Calculations on Li3OBr [P6_3/mmc] with r²SCAN yield an energy of formation of -1.75 eV/atom.
With r²SCAN, we obtain for the (10-10) surface of V8Ga [R-3] a work function of 4.59 eV.
Calculations on Sn2HgMgP4 [I-4] with a photovoltaic cell's simulation (drift-diffusion, with HSE06's gap and AMSET on r²SCAN's bands) yield a cell efficiency under the laser at 638 nm of 37.8 %, a fill factor under the laser at 638 nm of 82 %, a short-circuit current per watt under the laser at 638 nm of 506 mA/W and an open-circuit voltage under the laser at 638 nm of 0.91 V.
Calculations on the (10-10) GaNbZr surface [P6_3/mmc] with r²SCAN yield a surface energy of 2.13 J/m2.
With r²SCAN+rVV10, we obtain for CaGa2Se2S2 [R-3m] a net moment of 0.00 μB/atom.
Calculations on ScO2 [C2/m] with r²SCAN+rVV10 yield an energy of formation of -3.22 eV/atom.
Calculations on N2H11PO8S [Pc] with r²SCAN+rVV10 yield a net moment of 0.00 μB/atom.
With G0W0 from HSE06 with spin-orbit coupling, we obtain for InRh2Te [P2_1/c] a margin of the class by G0W0 of 0.01 eV.
Calculations on fct PtFe with r²SCAN yield a shear modulus of 89 GPa and a Young's modulus of 234 GPa.
With r²SCAN, we obtain for ThNd2Si4 [Immm] an energy of formation of -0.77 eV/atom.
Calculations on the (116) surface of MgAu7Al2 [I4/mmm] with r²SCAN yield a work function of 4.73 eV.
With r²SCAN, we obtain for NbUC2 [R-3m] (without spin polarization) a density of 11.44 g/cm³, a cohesive energy of 7.30 eV/atom and a states at Fermi level of 0.857 per eV per atom.
With r²SCAN, we obtain for ZrAsTe [Immm] a density of 6.74 g/cm³, an energy above competing phases of -4 meV/atom, a cohesive energy of 4.63 eV/atom and a states at Fermi level of 0.12 per eV per atom.
As measured, B2O3 (amorphous) has a Young's modulus of 17 GPa. As measured, B2O3 (amorphous, glass) has a shear modulus of 6.55 GPa (298 K). Calculations on alpha-B2O3 [P3_121] with r²SCAN yield a shear modulus of 50 GPa and a Young's modulus of 113 GPa.
With r²SCAN+rVV10, we obtain for Zn2Cd2TeSe3 [C2] a bulk modulus of 57 GPa.
Calculations on NaAg3O2 [Ibam] with r²SCAN yield a shear modulus of 16 GPa and a Young's modulus of 44 GPa.
With r²SCAN+U, we obtain for Cr2Ag5F12 [P-1] a bulk modulus of 48 GPa.
With r²SCAN, we obtain for the (100) C15 Co2Hf surface a work function of 3.82 eV.
With r²SCAN+U, we obtain for Mo4Li2O13 [P-1] a bulk modulus of 56 GPa.
With r²SCAN+rVV10, we obtain for SnCsS3 [P-1] a volume of 30.2 Å³/atom.
Calculations on half-Heusler RhZrSb with r²SCANh yield a volume of 20.6 Å³/atom.
Calculations on Fe2Er3Si3 [Cmcm] with PBEsol yield a shear modulus of 75 GPa and a Young's modulus of 186 GPa.
Calculations on ordered In0.5Al0.5O [R-3m] with r²SCAN+rVV10 yield a net moment of 0.00 μB/atom.
Calculations on Zn2MgTe3 [Cc] with HSE06 yield a calculated band gap of 2.48 eV.
Calculations on CsCa(NO2)3 [R3] with AFQMC on cohesion (against r²SCAN) yield a correction by AFQMC to the cohesive energy of -0.08 eV per atom.
With G0W0 from HSE06, we obtain for Tl3PmS3 [P21/m] (remark: 4f levels left out) a least direct gap by G0W0 from HSE06 of 2.61 eV and an excess of the least direct gap over the band gap by G0W0 from HSE06 of 0.45 eV.
With r²SCAN, we obtain for KTeF5 [Pbcm] a net moment of 0.00 μB/atom.
Calculations on Fe2Ge [P-3m1] (double counting: fixed, bands: r2scan, kelvin: 600) with r²SCAN+DMFT at 600 K with a fixed double counting, paramagnetic yield a paramagnet's gap by DMFT of 0.0 eV, a paramagnet's largest lasting local moment along one axis by DMFT of 2.36 μB and a largest instantaneous local moment along one axis by DMFT of 2.63 μB.
Measurements on BaTe (Fm-3m) find a bulk modulus of 34.1 GPa (298 K, isothermal). With r²SCAN+rVV10, we obtain for rock salt BaTe [Fm-3m] a bulk modulus of 32 GPa.
Calculations on MnFe2Co [Fm-3m] with r²SCAN yield a net moment of 2.70 μB/atom.
With r²SCAN, we obtain for the (100) V8N surface [P4_2/mnm] a work function of 4.75 eV.
Calculations on Ni5B2 [C2/c] with r²SCAN yield a shear modulus of 86 GPa and a Young's modulus of 232 GPa.